Simulation summary

DFT-r2SCAN run on Cu4In3AlSe8(01-5) surface (space group P1), terminated by 2 Se over Cu4In3AlSe6 and, on the other side, terminated by Cu4In3AlSe6 over 2 Se finished: averaged surface energy E_surf = 0.47 J/m2, directionally averaged mean tensile surface stress f = 0.4 N/m
DFT-HSE06 run on monoclinic ZrO2, nearest-neighbor Ga(Zr)–C(O) pair (remark: shallow levels aren't counted) finished: lowest charge at which the defect is stable = -3 e